Simulation summary

[transition-state theory on rev-vdW-DF2//r2SCAN+rVV10 (no better than guessing on published processes)] Cu(111) (clean) vs. a-SiO2 (4.1 OH nm⁻²), initial uptake of MoCl5 after the inhibitor acetylacetone (enol) (100 Pa; a full layer wherever it stays), gas-phase precursor at a pressure of 10 Pa (remark: this method missed its lab check on sticking probabilities; first steps on ideal surfaces, not a film's selectivity; one patch of a glass that a learned potential made; the slab has a lower form; this approach missed its lab check on selectivity; uptake on Cu(111) may be too high; uptake on SiO2 may be too low): log10 of the uptake rate on Cu(111) over that on SiO2 (250 °C) = 2.0, log10 of the uptake rate on Cu(111) over that on SiO2 (400 °C) = 2.5, log10 of the uptake rate on Cu(111) over that on SiO2 (550 °C) = 1.9